Calculated properties

Q: What does PBEsol+DMFT give for BaTiP2 in P4/nmm?
A: The largest screened d-shell local moment in the paramagnetic phase is 0.059 μ_B, the largest instantaneous d-electron local moment is 1.517 μ_B and the quasiparticle mass renormalisation is 1.032.

Task: estimate the PBEsol+DMFT result for Cs2RhF4Cl2 in I4/mmm.
Answer: largest screened d-shell local moment in the paramagnetic phase 0.827 μ_B and largest instantaneous d-electron local moment 1.358 μ_B

Q: What does PBEsol+DMFT give for a neutral missing Co atom in Hf3RhCo2 in P4/mmm (24-atom cell)?
A: The largest screened d-shell local moment in the paramagnetic phase is 0.616 μ_B and the largest instantaneous d-electron local moment is 1.506 μ_B.

Task: estimate the PBEsol+DMFT result for a Br atom occupying a B lattice site in AlB2-type niobium diboride (6.25% Br).
Answer: largest screened d-shell local moment in the paramagnetic phase 0.094 μ_B and largest instantaneous d-electron local moment 1.697 μ_B